Calculated properties

SnZnO$_2$ [P4mm] by rev-vdW-DF2 -> m$_e$* 0.34 m0
Pb$_5$S$_2$Se$_3$ [R-3m], +1% uniaxial deformation along [11-20] by PBE (remark: doubtful) -> m$_e$* 0.14 m0
Cd$_6$SeTe$_5$ [P3m1] by PBE -> m$_e$* 0.06 m0
SnPtS4 [P-3m1] by GLLB-SC -> m$_e$* 0.44 m0
Al$_2$Sc$_3$YN$_6$ [C2], -1% (001) biaxial strain by PBE (remark: doubtful) -> m$_e$* 0.31 m0
BeSe [P4$_2$/mnm] by GLLB-SC -> m$_e$* 0.47 m0
GaAl4Sb5 [Cm] by LDA -> m$_e$* 0.06 m0
SnMgSi$_2$O$_7$ [C2], [001], [010] shear strain component = +1.12% by PBE -> m$_e$* 0.45 m0
ZrAl$_2$SrO$_6$ [R32] by SCAN -> m$_e$* 1.44 m0
WTiO$_5$ [I4mm] by r2SCAN (remark: doubtful) -> m$_e$* 0.41 m0
Al$_6$PAs$_3$Sb$_2$ [Pmm2] by r2SCAN -> m$_e$* 0.38 m0
BiLiI$_4$ [C2/m] by r2SCAN+D3(BJ) -> m$_e$* 0.50 m0
Hf$_2$LaKO$_6$ [Fm-3m] by PBEsol (remark: doubtful) -> m$_e$* 2.61 m0
ZnMg$_2$CdS$_3$Se [Cm], -2.4% (001) biaxial strain by PBEsol -> m$_e$* 0.19 m0
Ta$_2$LiCsO$_6$ [Pmm2] by PBE (remark: doubtful) -> m$_e$* 0.64 m0
AuInS$_3$ [C2/c], +2.4% (100) biaxial strain by PBEsol -> m$_e$* 0.73 m0